At the PBEsol level, Li2RhGa (space group #216) shows a density of states within about 0.2 eV of the Fermi level of 0.326 states/eV per atom and a mean Fermi velocity of 7.843 10⁵ m/s.

According to r²SCAN, Pd3AgCuIn (space group #187) (at 2.5 gigapascals) has a density of states within about 0.2 eV of the Fermi level of 0.338 states/eV per atom.

At the LDA (VWN) level, TaWS2Se2 (space group P3m1) (at 4 GPa) shows a density of states within about 0.2 eV of the Fermi level of 0.441 states/eV per atom.

At the LDA level, ZrTiVN3 (space group P3m1) (+1.6% uniaxial strain along [1-100]) shows a density of states within about 0.2 eV of the Fermi level of 0.526 states/eV per atom.

According to revPBE, CaSi (space group F-43m) has a density of states within about 0.2 eV of the Fermi level of 3.347 states/eV per atom and a mean Fermi velocity of 1.216 10⁵ m/s.

According to r²SCAN, ZrHfS4 (space group R-3m) (on the lattice of ZrTiS4) has a density of states within about 0.2 eV of the Fermi level of 0.104 states/eV per atom.

At the WC level, Mn6RuPd (space group P-6m2) (-0.75% biaxial strain in the (0001) plane) shows a density of states within about 0.2 eV of the Fermi level of 1.079 states/eV per atom.

At the PBE level, Pt2Ni3Cu5 (space group C2/m) (-3% uniaxial strain along [100]) (remark: doubtful) shows a density of states within about 0.2 eV of the Fermi level of 0.644 states/eV per atom.

According to PBEsol, YRu3Si2 (space group #191) (remark: doubtful) has a density of states within about 0.2 eV of the Fermi level of 0.794 states/eV per atom.

According to PBE, CSi9 (space group #119) (remark: doubtful) has a density of states within about 0.2 eV of the Fermi level of 0.041 states/eV per atom.

According to r²SCAN, CrReS6 (space group #83) has a density of states within about 0.2 eV of the Fermi level of 0.424 states/eV per atom.

According to SCAN, Al3B5C (space group #38) (ε_biax = +3% in the (001) plane) has a density of states within about 0.2 eV of the Fermi level of 0.166 states/eV per atom.

According to PW91+SOC, AuCu2 (space group P-3m1) (-1% uniaxial strain along [0001]) has a density of states within about 0.2 eV of the Fermi level of 0.288 states/eV per atom and a mean Fermi velocity of 10.46 10⁵ m/s.

At the r²SCAN level, Sr2BiFeO6 (space group #225) (remark: not the ground state) shows a density of states within about 0.2 eV of the Fermi level of 0.055 states/eV per atom, a spin polarisation near the Fermi level of 51.93 %, a shear modulus (Hill average) of 78.26 GPa, a Young's modulus (Hill average) of 199.7 GPa, an elastic constant C11 of 253.2 GPa and an elastic constant C12 of 96.23 GPa.

At the SCAN level, NbTaSi2 (space group #25) (uniaxially strained by -1% along [001]) shows a density of states within about 0.2 eV of the Fermi level of 0.357 states/eV per atom and a mean Fermi velocity of 7.355 10⁵ m/s.

At the PBE level, Au (space group #225) (at 4 gigapascals) shows a density of states within about 0.2 eV of the Fermi level of 0.285 states/eV per atom, a mean Fermi velocity of 13.42 10⁵ m/s, a Drude plasma energy (mean over directions) of 8.876 eV and a resistivity times mean free path, ρλ (mean over directions) of 8.491 10⁻¹⁶ Ω m². In experiments on Au (Fm-3m) at ambient pressure, the plasma energy is 8.7 eV.

At the r²SCAN level, VMoO5 (space group #107) shows a density of states within about 0.2 eV of the Fermi level of 0.292 states/eV per atom.

According to PBEsol+SOC, CuSbTe2 (space group R-3m) has a density of states within about 0.2 eV of the Fermi level of 0.361 states/eV per atom and a mean Fermi velocity of 8.278 10⁵ m/s.

According to PBEsol, Pt3PdGeSi3 (space group #6) (ε_biax = +1.5% in the (010) plane) has a density of states within about 0.2 eV of the Fermi level of 0.259 states/eV per atom, an energy relative to the unstrained cell of 4.518 meV/atom and a mean in-plane stress, positive in tension of 2.874 GPa.

According to PBE, AgCu2Sn (space group F-43m) has a density of states within about 0.2 eV of the Fermi level of 0.233 states/eV per atom and a mean Fermi velocity of 11.38 10⁵ m/s.

According to PBE, Ge3Si2C (space group #156) has a density of states within about 0.2 eV of the Fermi level of 0.081 states/eV per atom.

According to LDA, PbSb (space group P-6m2) (on the lattice of PbBi) has a density of states within about 0.2 eV of the Fermi level of 0.570 states/eV per atom and a mean Fermi velocity of 10.99 10⁵ m/s.

According to PBE, AgAuSn2 (space group #164) has a density of states within about 0.2 eV of the Fermi level of 0.378 states/eV per atom, a mean Fermi velocity of 10.19 10⁵ m/s, a Drude plasma energy (mean over directions) of 6.995 eV, a Drude plasma energy (in the basal plane) of 7.474 eV, a Drude plasma energy (along c) of 5.922 eV and a resistivity times mean free path, ρλ (mean over directions) of 11.11 10⁻¹⁶ Ω m².

At the PBE level, α-Fe (uniaxially strained by +2.4% along [001]) shows a density of states within about 0.2 eV of the Fermi level of 0.938 states/eV per atom, a mean Fermi velocity of 4.152 10⁵ m/s, a spin polarisation near the Fermi level of 45.83 % and a largest spin moment on one atom of 2.147 μB. When unstrained Fe (Im-3m) is measured, the ordered moment is 2.18 μB (for Fe, spin moment, 3d plus 4s, neutron diffraction).

According to AM05, NbTa2CN2 (space group #187) has a density of states within about 0.2 eV of the Fermi level of 0.391 states/eV per atom.

At the PBE level, Fe3PtPd2 (space group #123) shows a density of states within about 0.2 eV of the Fermi level of 0.667 states/eV per atom, a spin polarisation near the Fermi level of -54.89 % and a largest spin moment on one atom of 2.969 μB.

According to PBEsol, C15 YIr2 (space group #227) has a density of states within about 0.2 eV of the Fermi level of 0.606 states/eV per atom.

At the PBEsol level, NiAg2Al3 (space group #123) (ε_biax = +0.75% in the (001) plane) shows a density of states within about 0.2 eV of the Fermi level of 0.227 states/eV per atom, an energy relative to the unstrained cell of 0.611 meV/atom and a mean in-plane stress, positive in tension of 0.714 GPa.

At the PBEsol level, Co2FeTl (space group #225) (remark: doubtful) shows a density of states within about 0.2 eV of the Fermi level of 0.403 states/eV per atom and a spin polarisation near the Fermi level of 3.91 %.

At the PBE level, WMoSi4 (space group #12) (applied [001]–[010] shear of +3%) shows a density of states within about 0.2 eV of the Fermi level of 0.089 states/eV per atom, an energy relative to the unstrained cell of 7.633 meV/atom and a shear stress of 5.879 GPa.

According to PW91, ZrNbF6 (space group #225) (ε_biax = +3% in the (001) plane) has a density of states within about 0.2 eV of the Fermi level of 1.107 states/eV per atom.

According to PBEsol, CdMnTe2 (space group #123) (remark: not the ground state) has a density of states within about 0.2 eV of the Fermi level of 0.259 states/eV per atom, a mean Fermi velocity of 6.074 10⁵ m/s, a spin polarisation near the Fermi level of 65.81 % and a largest spin moment on one atom of 4.247 μB.